dissociative electron capture by gaseous Mo(SiH₃)F₅ to form the MoF₅⁻ anion and neutral SiH₃ was studied in B2GP-PLYP-D3(BJ)//ωB97X-D3(BJ) (remark: not checked against measurements), where its thermochemical threshold at 0 K equals -2.24 eV.
Within PBE0-D3(BJ)//ωB97X-D3(BJ), the gas-phase dissociative electron attachment e⁻ + SnH2Cl → SnH2 + Cl⁻ (remark: not checked against measurements) is found to have a thermochemical threshold at 0 K of -0.59 eV.
Within B2GP-PLYP-D3(BJ)//ωB97X-D3(BJ), dissociative electron ionization of gaseous (AlBr₃)2 to AlBr₃⁺, neutral AlBr₃ and 2 electrons (remark: not checked against measurements) is found to have a thermochemical threshold at 0 K of 11.71 eV.
the gas-phase dissociative ionization e⁻ + Sb(iPr)Cl2 → SbCl2⁺ + iPr + 2 e⁻ was studied in r²SCAN-D4//ωB97X-D3(BJ) (remark: not checked against measurements), where its thermochemical threshold at 0 K equals 10.36 eV.
the gas-phase dissociative ionization e⁻ + InMe(tBu) → InMe + tBu⁺ + 2 e⁻ was studied in B2GP-PLYP-D3(BJ)//ωB97X-D3(BJ) (remark: not checked against measurements), where its thermochemical threshold at 0 K equals 7.36 eV.
the dissociation of an isolated FCN molecule into CN and F⁻ upon capture of a free electron (parent molecule: cyanogen fluoride) was studied in CCSD(T)//ωB97X-D3(BJ) (remark: not checked against measurements), where its thermochemical threshold at 0 K equals 1.85 eV.
the gas-phase ion-pair formation e⁻ + VCl3(OEt) → VCl2(OEt)⁺ + Cl⁻ + e⁻ was studied in ωB97M-V//ωB97X-D3(BJ) (remark: not checked against measurements), where its thermochemical threshold at 0 K equals 7.96 eV.
Within r²SCAN-D4//ωB97X-D3(BJ), the gas-phase dissociative electron attachment e⁻ + SiCl(OMe)3 → SiCl(OMe)2 + OCH3⁻ (remark: not checked against measurements) is found to have a thermochemical threshold at 0 K of 3.49 eV.
Within B2GP-PLYP-D3(BJ)//ωB97X-D3(BJ), O-atom loss on electron ionization of gaseous SeOF₃ (products: SeF₃⁺ + O + 2 e⁻) (remark: not checked against measurements) is found to have a thermochemical threshold at 0 K of 11.37 eV.
Within r²SCAN-D4//ωB97X-D3(BJ), the gas-phase dissociative electron attachment e⁻ + TaCl2I → TaClI + Cl⁻ (remark: not checked against measurements; a ground state's spin is unsure) is found to have a thermochemical threshold at 0 K of 1.31 eV.
the gas-phase dissociative electron attachment e⁻ + Mo(NtBu)2(NMe2)2 → Mo(NtBu)2(NMe2)⁻ + NMe2 was studied in r²SCAN-D4//ωB97X-D3(BJ) (remark: not checked against measurements), where its thermochemical threshold at 0 K equals 2.09 eV.
Within ωB97M-V//ωB97X-D3(BJ), the gas-phase dissociative electron attachment e⁻ + GaMe2(OtBu) → GaMe(OtBu) + CH3⁻ (remark: not checked against measurements) is found to have a thermochemical threshold at 0 K of 3.11 eV.
the gas-phase ion-pair formation e⁻ + Se(NMe2)(OH) → Se(NMe2)⁺ + OH⁻ + e⁻ was studied in ωB97M-V//ωB97X-D3(BJ) (remark: not checked against measurements), where its thermochemical threshold at 0 K equals 8.62 eV.
the gas-phase dissociative electron attachment e⁻ + Te(iPr)F → Te(iPr)⁻ + F was studied in PBE0-D3(BJ)//ωB97X-D3(BJ) (remark: not checked against measurements), where its thermochemical threshold at 0 K equals 1.78 eV.
the gas-phase dissociative electron attachment e⁻ + InBr3 → InBr2 + Br⁻ was studied in ωB97M-V//ωB97X-D3(BJ) (remark: not checked against measurements), where its thermochemical threshold at 0 K equals -0.13 eV.
the polar dissociation of an isolated ReOF₂ molecule to ReOF⁺ and F⁻ by electron impact was studied in CCSD(T)//ωB97X-D3(BJ) (remark: not checked against measurements; some of this molecule's thresholds have a large triples correction), where its thermochemical threshold at 0 K equals 11.17 eV.
Within PBE0-D3(BJ)//ωB97X-D3(BJ), Cl-atom loss on electron ionization of gaseous SiFClBrI (products: SiFBrI⁺ + Cl + 2 e⁻) (remark: not checked against measurements) is found to have a thermochemical threshold at 0 K of 12.31 eV.
Within ωB97M-V//ωB97X-D3(BJ), the gas-phase dissociative electron attachment e⁻ + PtF3 → PtF2⁻ + F (remark: not checked against measurements) is found to have a thermochemical threshold at 0 K of -0.88 eV.
Within B2GP-PLYP-D3(BJ)//ωB97X-D3(BJ), dissociative attachment of an electron to an isolated GaBr₃(thf) molecule to give GaBr₂(thf) and an atomic bromine anion (thf: tetrahydrofuran) (remark: not checked against measurements) is found to have a thermochemical threshold at 0 K of 0.65 eV.
the gas-phase dissociative electron attachment e⁻ + P(NMe2) → P + NMe2⁻ was studied in B2GP-PLYP-D3(BJ)//ωB97X-D3(BJ) (remark: not checked against measurements), where its thermochemical threshold at 0 K equals 2.32 eV.
the gas-phase dissociative ionization e⁻ + ZnCl(OtBu) → Zn(OtBu)⁺ + Cl + 2 e⁻ was studied in PBE0-D3(BJ)//ωB97X-D3(BJ) (remark: not checked against measurements), where its thermochemical threshold at 0 K equals 12.41 eV.
Within ωB97M-V//ωB97X-D3(BJ), F-atom loss on electron ionization of gaseous RhF(OH) (products: Rh(OH)⁺ + F + 2 e⁻) (remark: not checked against measurements; a ground state's spin is unsure) is found to have a thermochemical threshold at 0 K of 12.73 eV.
the gas-phase dissociative ionization e⁻ + IrCp(CO)(NCMe) → Ir(CO)(NCMe)⁺ + Cp + 2 e⁻ (NCMe: acetonitrile) was studied in B2GP-PLYP-D3(BJ)//ωB97X-D3(BJ) (remark: not checked against measurements), where its thermochemical threshold at 0 K equals 10.78 eV.
the gas-phase dissociative electron attachment e⁻ + InMe2(NMe2) → InMe2 + NMe2⁻ was studied in B2GP-PLYP-D3(BJ)//ωB97X-D3(BJ) (remark: not checked against measurements), where its thermochemical threshold at 0 K equals 2.26 eV.
Within ωB97M-V//ωB97X-D3(BJ), the gas-phase dissociative ionization e⁻ + Zr(OMe)3(SMe) → Zr(OMe)3 + SMe⁺ + 2 e⁻ (remark: not checked against measurements) is found to have a thermochemical threshold at 0 K of 12.82 eV.
the gas-phase dissociative ionization e⁻ + Hacac → CH3C(O)CHC(CH2)OH + H⁺ + 2 e⁻ (parent molecule: acetylacetone (enol)) was studied in CCSD(T)//ωB97X-D3(BJ), where its thermochemical threshold at 0 K equals 17.50 eV.
the appearance of Cl⁺ from gaseous MoHCl₄ under electron impact (co-products: MoHCl₃ + 2 e⁻) was studied in ωB97M-V//ωB97X-D3(BJ) (remark: not checked against measurements), where its thermochemical threshold at 0 K equals 15.17 eV.
the gas-phase electron-impact ion-pair formation e⁻ + (GaF₃)2 → GaF₃⁺ + GaF₃⁻ + e⁻ was studied in r²SCAN-D4//ωB97X-D3(BJ) (remark: not checked against measurements), where its thermochemical threshold at 0 K equals 13.35 eV.
Within PBE0-D3(BJ)//ωB97X-D3(BJ), the gas-phase ion-pair formation e⁻ + TiCp(OH) → TiCp⁺ + OH⁻ + e⁻ (remark: not checked against measurements) is found to have a thermochemical threshold at 0 K of 9.28 eV.
the gas-phase dissociative ionization e⁻ + ReOF3 → ReOF2 + F⁺ + 2 e⁻ was studied in B2GP-PLYP-D3(BJ)//ωB97X-D3(BJ) (remark: not checked against measurements), where its thermochemical threshold at 0 K equals 21.40 eV.
Within B2GP-PLYP-D3(BJ)//ωB97X-D3(BJ), dissociative electron capture by gaseous SnCl₄(NH₃) to form the SnCl₄⁻ anion and neutral NH₃ (remark: not checked against measurements) is found to have a thermochemical threshold at 0 K of -1.85 eV.
electron-induced dipolar dissociation (DD) of an isolated NiS molecule into Ni⁺ and S⁻ was studied in PBE0-D3(BJ)//ωB97X-D3(BJ) (remark: not checked against measurements), where its thermochemical threshold at 0 K equals 9.11 eV.